We ran r2SCAN+rVV10 on amorphous Si56Al23Mg21 oxide (remark: a learned potential made the glass) and found that its ε_∞ is 2.42 and its static relative permittivity is 6.01.

We ran r2SCAN+rVV10 on amorphous arsenic-selenium-sulfur (8 at.% As, 87 at.% Se and 5 at.% S) (remark: a learned potential made the glass) and found that its ε_∞ is 7.46 and its static relative permittivity is 8.89.

We ran r2SCAN+rVV10 on amorphous germanium-silicon-tellurium-selenium (13 at.% Ge, 18 at.% Si, 22 at.% Te and 47 at.% Se) (remark: a learned potential made the glass) and found that its ε_∞ is 7.11 and its static relative permittivity is 12.2.

When a-Si-P-Al-O (cation ratio Si:P:Al = 59:27:14) is calculated with r2SCAN+rVV10 (remark: a learned potential made the glass), the ε_∞ is 2.24 and the static relative permittivity is 4.25.

When amorphous Hf64Al29Zr7 oxide is calculated with r2SCAN+rVV10 (remark: a learned potential made the glass), the ε_∞ is 4.02 and the static relative permittivity is 18.3.

When a-IWO (In:W = 92:8) is calculated with r2SCAN+rVV10 (remark: a learned potential made the glass), the ε_∞ is 4.54 and the static relative permittivity is 17.4.

When a-Si-Y-B-O (cation ratio Si:Y:B = 54:40:6) is calculated with r2SCAN+rVV10 (remark: a learned potential made the glass), the ε_∞ is 2.90 and the static relative permittivity is 9.59.

We ran r2SCAN+rVV10 on a-SiN0.389 (2.377 g/cc) (remark: a learned potential made the glass) and found that its ε_∞ is 11.0 and its static relative permittivity is 13.3.

When amorphous Sn73W19In8 oxide is calculated with r2SCAN+rVV10 (remark: a learned potential made the glass), the ε_∞ is 4.02 and the static relative permittivity is 12.8.

We ran r2SCAN+rVV10 on a-Al-B-Ge-Ti-O (cation ratio Al:B:Ge:Ti = 57:22:16:5) (remark: a learned potential made the glass) and found that its ε_∞ is 2.83 and its static relative permittivity is 8.03.

We ran r2SCAN+rVV10 on a-Al32.9La9.8O43.5N13.7 (remark: a learned potential made the glass) and found that its ε_∞ is 3.56 and its static relative permittivity is 13.4.

When amorphous germanium-tellurium-selenium (36 at.% Ge, 35 at.% Te and 29 at.% Se) is calculated with r2SCAN+rVV10 (remark: a learned potential made the glass), the ε_∞ is 11.2 and the static relative permittivity is 18.7.